Formula  Space group  Case  Functional  Remark  Result
ordered TiSe0.25S1.75  -  nanosheet, +0.75% uniaxial strain along a shortest lattice vector  LDA  -  electron work function 5.79 eV
AuCuSb  P4/nmm  -  PET-OMat-S (machine-learned potential)  without LO-TO splitting  highest optical phonon frequency at Γ 185 1/cm